Simulation summary

DD-RSH-CAM predicts that Re incorporated on the B sublattice (Re_B) in h-BN (P63/mmc) has a distance from the Re atom to its nearest neighbour, N (charge +2) of 1.84 Å, a displacement of the Re atom from the lattice site (charge +2) of 1.08 Å, a distance from the Re atom to its nearest neighbour, N (charge +1) of 1.88 Å, a displacement of the Re atom from the lattice site (charge +1) of 1.17 Å, a distance from the Re atom to its nearest neighbour, N (charge 0) of 1.91 Å and a displacement of the Re atom from the lattice site (charge 0) of 1.30 Å.
a collision-limit estimate on CCSD(T)//PBE0-D3(BJ) with Lindemann falloff predicts that the gas-phase reaction CH3NCO → CH3N + CO (remark: not checked against measurements; the products need a change of spin) has a log10 of an upper bound on the rate constant in s⁻¹ (300 °C, in 100 Pa of N2) of -11.6.